AcAgOSe (P4/nmm, No. 129) | r²SCAN | electrons per atom (filled shells, O 2p): 4.6 | band centre from the valence band top (filled shells, O 2p): -2.68 eV | electrons per atom (filled shells, Se 4p): 4.7 | band centre from the valence band top (filled shells, Se 4p): -2.35 eV
BaAuZnGa2 (I-4m2, No. 119) | r²SCAN (remark: metallic, and in good metals electrons carry most of the heat) | bulk over shear modulus: 2.96 | longitudinal sound speed: 3.29 km/s | transverse sound speed: 1.59 km/s | mean sound speed: 1.78 km/s | Debye temperature: 188 K | minimum lattice thermal conductivity: 0.45 W/(m K)